Cr1 Hf1 Nb1 O6 in P42nm, No. 102, calculated at 600 K | r2SCAN+U | frequency below which heat is carried in 100 nm grains (50%): 86 cm-1 | frequency below which heat is carried in 100 nm grains (90%): 283 cm-1
Co2 F2 O3 Se1 in Pnma, No. 62, calculated at 300 K | r2SCAN+U | frequency below which heat is carried in 100 nm grains (50%): 71 cm-1 | frequency below which heat is carried in 100 nm grains (90%): 205 cm-1
elpasolite Cs2NaYF6, calculated at 300 K | r2SCAN | frequency below which heat is carried in 100 nm grains (50%): 46 cm-1 | frequency below which heat is carried in 100 nm grains (90%): 189 cm-1
Cu1 In5 S4 Se4 in P-42m, No. 111, calculated at 300 K | r2SCAN+rVV10 | frequency below which heat is carried in 100 nm grains (50%): 41 cm-1 | frequency below which heat is carried in 100 nm grains (90%): 75 cm-1
Cd1 Sb2 Sn1 in I-42d, No. 122, calculated at 300 K | r2SCAN+rVV10 | frequency below which heat is carried in 100 nm grains (50%): 38 cm-1 | frequency below which heat is carried in 100 nm grains (90%): 96 cm-1
Ba3 Ge6 N2 O12 in P-3, No. 147, calculated at 600 K | r2SCAN | frequency below which heat is carried in 100 nm grains (50%): 47 cm-1 | frequency below which heat is carried in 100 nm grains (90%): 321 cm-1
Ga1 O4 Sc1 Zn1 in R3m, No. 160, calculated at 300 K | r2SCAN | frequency below which heat is carried in 100 nm grains (50%): 117 cm-1 | frequency below which heat is carried in 100 nm grains (90%): 253 cm-1
Cs1 F4 Ti1 in P4/nmm, No. 129, calculated at 300 K | r2SCAN+U | frequency below which heat is carried in 100 nm grains (50%): 254 cm-1 | frequency below which heat is carried in 100 nm grains (90%): 389 cm-1